Q: What does r²SCAN+rVV10 give for CuIn2Te4 (space group C2/m)?
A: The 11 component of the elastic stiffness tensor in Voigt notation is 63.8 GPa, the 12 component of the elastic stiffness tensor in Voigt notation is 17.7 GPa, the 13 component of the elastic stiffness tensor in Voigt notation is 19.5 GPa, the 22 component of the elastic stiffness tensor in Voigt notation is 80.0 GPa, the 23 component of the elastic stiffness tensor in Voigt notation is 23.2 GPa and the 33 component of the elastic stiffness tensor in Voigt notation is 58.1 GPa.

Task: estimate the r²SCAN+U result for monoclinic V5O12 (space group C2).
Answer: 46 component of the elastic stiffness tensor in Voigt notation 3.3 GPa

Q: What does DFT (r2SCAN) give for monoclinic Rh4La4O11 (space group Pm)?
A: The 46 component of the elastic stiffness tensor in Voigt notation is -1.7 GPa.

Q: What does DFT (r2SCAN) give for monoclinic U2K5O4F9 (space group C2/c)?
A: The 46 component of the elastic stiffness tensor in Voigt notation is 1.0 GPa.

Q: What does DFT (r2SCAN) give for Ag3Au2Zn (space group Cmmm)?
A: The 44 component of the elastic stiffness tensor in Voigt notation is 33.1 GPa, the 55 component of the elastic stiffness tensor in Voigt notation is 38.1 GPa and the 66 component of the elastic stiffness tensor in Voigt notation is 51.7 GPa.

Task: estimate the r²SCAN+rVV10 result for orthorhombic CuLaSrTeS2 (space group Cmcm) (remark: elastically unstable).
Answer: 44 component of the elastic stiffness tensor in Voigt notation -6.8 GPa, 55 component of the elastic stiffness tensor in Voigt notation 26.3 GPa and 66 component of the elastic stiffness tensor in Voigt notation 30.0 GPa

Q: What does DFT (r2SCAN) give for orthorhombic SnPt2Ca2 (space group Immm)?
A: The 44 component of the elastic stiffness tensor in Voigt notation is 24.8 GPa, the 55 component of the elastic stiffness tensor in Voigt notation is 29.0 GPa and the 66 component of the elastic stiffness tensor in Voigt notation is 48.9 GPa.

Q: What does DFT (r2SCAN) give for tetragonal AuPd6Sb (space group P4/mmm)?
A: The 11 component of the elastic stiffness tensor in Voigt notation is 246 GPa, the 12 component of the elastic stiffness tensor in Voigt notation is 109 GPa, the 13 component of the elastic stiffness tensor in Voigt notation is 158 GPa, the 33 component of the elastic stiffness tensor in Voigt notation is 196 GPa, the 44 component of the elastic stiffness tensor in Voigt notation is 55.2 GPa and the 66 component of the elastic stiffness tensor in Voigt notation is 7.4 GPa.

Task: estimate the DFT (r2SCAN) result for tetragonal PtNiZr4 (space group I422).
Answer: 11 component of the elastic stiffness tensor in Voigt notation 184 GPa, 12 component of the elastic stiffness tensor in Voigt notation 145 GPa, 13 component of the elastic stiffness tensor in Voigt notation 94.9 GPa, 33 component of the elastic stiffness tensor in Voigt notation 190 GPa, 44 component of the elastic stiffness tensor in Voigt notation 23.8 GPa and 66 component of the elastic stiffness tensor in Voigt notation 4.6 GPa

Q: What does DFT (r2SCAN) give for trigonal Ni2SrBaP2 (space group P-3m1)?
A: The 11 component of the elastic stiffness tensor in Voigt notation is 145 GPa, the 12 component of the elastic stiffness tensor in Voigt notation is 64.0 GPa, the 13 component of the elastic stiffness tensor in Voigt notation is 42.9 GPa, the 33 component of the elastic stiffness tensor in Voigt notation is 131 GPa, the 44 component of the elastic stiffness tensor in Voigt notation is 37.5 GPa and the 14 component of the elastic stiffness tensor in Voigt notation is 2.6 GPa.

Q: What does DFT (r2SCAN) give for monoclinic FeK2P2S6 (space group P21/c)?
A: The 11 component of the elastic stiffness tensor in Voigt notation is 81.4 GPa, the 12 component of the elastic stiffness tensor in Voigt notation is 10.3 GPa, the 13 component of the elastic stiffness tensor in Voigt notation is 10.2 GPa, the 22 component of the elastic stiffness tensor in Voigt notation is 26.0 GPa, the 23 component of the elastic stiffness tensor in Voigt notation is 10.5 GPa and the 33 component of the elastic stiffness tensor in Voigt notation is 18.3 GPa.

Q: What does r²SCAN+U give for monoclinic CrInF4 (space group C2/c)?
A: The 11 component of the elastic stiffness tensor in Voigt notation is 72.9 GPa, the 12 component of the elastic stiffness tensor in Voigt notation is 19.4 GPa, the 13 component of the elastic stiffness tensor in Voigt notation is 27.4 GPa, the 22 component of the elastic stiffness tensor in Voigt notation is 61.6 GPa, the 23 component of the elastic stiffness tensor in Voigt notation is 31.0 GPa and the 33 component of the elastic stiffness tensor in Voigt notation is 62.0 GPa.

Q: What does DFT (r2SCAN) give for orthorhombic Au4Sr2Ba (space group Immm)?
A: The 44 component of the elastic stiffness tensor in Voigt notation is 20.6 GPa, the 55 component of the elastic stiffness tensor in Voigt notation is 15.7 GPa and the 66 component of the elastic stiffness tensor in Voigt notation is 27.6 GPa.

Q: What does DFT (r2SCAN) give for triclinic Ti3Sc4O12 (space group P1)?
A: The 45 component of the elastic stiffness tensor in Voigt notation is -9.7 GPa, the 46 component of the elastic stiffness tensor in Voigt notation is -7.0 GPa and the 56 component of the elastic stiffness tensor in Voigt notation is -4.9 GPa.

Task: estimate the DFT (r2SCAN) result for monoclinic Al9Ni2 (space group P21/c).
Answer: 11 component of the elastic stiffness tensor in Voigt notation 223 GPa, 12 component of the elastic stiffness tensor in Voigt notation 68.3 GPa, 13 component of the elastic stiffness tensor in Voigt notation 47.7 GPa, 22 component of the elastic stiffness tensor in Voigt notation 197 GPa, 23 component of the elastic stiffness tensor in Voigt notation 78.3 GPa and 33 component of the elastic stiffness tensor in Voigt notation 200 GPa

Task: estimate the DFT (r2SCAN) result for Co3Se4 (space group C2/m).
Answer: 11 component of the elastic stiffness tensor in Voigt notation 136 GPa, 12 component of the elastic stiffness tensor in Voigt notation 67.8 GPa, 13 component of the elastic stiffness tensor in Voigt notation 37.6 GPa, 22 component of the elastic stiffness tensor in Voigt notation 196 GPa, 23 component of the elastic stiffness tensor in Voigt notation 49.8 GPa and 33 component of the elastic stiffness tensor in Voigt notation 157 GPa